DFT results

r2SCAN on HSE06 geometries gives the silicon-magnesium pair (Si_B–Mg_B) in hexagonal boron nitride (charge +1, S = 1/2, close to C1 site symmetry, experimental lattice parameters) a N↑ − N↓ summed over all B atoms of 0.01 electrons, a N↑ − N↓ summed over all Mg atoms of 0.00 electrons, a N↑ − N↓ summed over all N atoms of 0.98 electrons and a N↑ − N↓ summed over all Si atoms of 0.01 electrons.

PBEsol on HSE06 geometries gives the potassium-boron pair (K_i–B_Si) in alpha-quartz silica (spin-1/2 center with charge +1 and roughly C1 symmetry) a N↑ − N↓ summed over all B atoms of 0.00 electrons, a N↑ − N↓ summed over all K atoms of 0.00 electrons, a N↑ − N↓ summed over all O atoms of 1.01 electrons and a N↑ − N↓ summed over all Si atoms of -0.01 electrons.